compound & case & functional & multiplicity of the electronic ground state \\
\hline
gaseous MoO2 & name: molybdenum dioxide & ωB97M-V//ωB97X-D3(BJ) & 3 \\
gaseous CoCp(PH3)⁻ & anion of: (cyclopentadienyl)(phosphine)cobalt & ωB97M-V//ωB97X-D3(BJ) & 2 \\
gaseous W(O)Me2⁺ & cation of: dimethyloxotungsten & ωB97M-V//ωB97X-D3(BJ) & 2 \\
gaseous Ru(CO)⁺ & cation of: carbonylruthenium & ωB97M-V//ωB97X-D3(BJ) & 4 \\